DFT results

Task: estimate the r2SCAN+rVV10 result for NaCl-type HoS(100) on cubic LiI(100).
Answer: shortest interatomic distance across the interface 2.46 angstrom and interface dipole 0.57 eV

Q: What does r2SCAN+rVV10 give for cubic YZn(111) on hexagonal WSe2(0001)?
A: The shortest interatomic distance across the interface is 2.84 angstrom and the interface dipole is -1.50 eV.

Task: estimate the r2SCAN+rVV10 result for orthorhombic WP2(111) on trigonal Te(10-10).
Answer: shortest interatomic distance across the interface 2.66 angstrom and interface dipole -0.03 eV

Task: estimate the r2SCAN+rVV10 result for P63/mmc Hf(10-11) on Fd-3m MgAl2O4(110).
Answer: shortest interatomic distance across the interface 2.16 angstrom and interface dipole 0.71 eV

Q: What does r2SCAN+rVV10 give for tetragonal ZrAl3(001) on hexagonal LaSeF(10-10)?
A: The shortest interatomic distance across the interface is 2.07 angstrom and the interface dipole is 0.78 eV.

Q: What does r2SCAN+rVV10 give for P6/mmm ThNi2(10-10) on P42/nmc Zn3P2(100)?
A: The shortest interatomic distance across the interface is 2.13 angstrom and the interface dipole is -0.34 eV.

Q: What does r2SCAN+rVV10 give for Pm-3m SrTl(110) on Pmn21 Ag3PS4(100)?
A: The shortest interatomic distance across the interface is 2.76 angstrom and the interface dipole is -1.09 eV.

Task: estimate the r2SCAN+rVV10 result for bct In(101) on cubic CeO2(111).
Answer: shortest interatomic distance across the interface 2.24 angstrom and interface dipole -0.52 eV